First-principles data

## alpha-quartz O₂Si, C_O center, charge -1, spin 1/2, about C1 symmetry, nucleus: O with 2 Si at 1.60 to 1.65 Å, 2.81 Å from the atom with the most spin
PBEsol on HSE06 geometries results
a_iso(¹⁷O): -6.89 MHz
¹⁷O dipolar hyperfine coupling T (A∥ = a_iso + 2T): -5.45 MHz
¹⁷O quadrupole coupling constant: -4.72 MHz
site spin magnetisation (Voronoi-cell integration): 0.034 electrons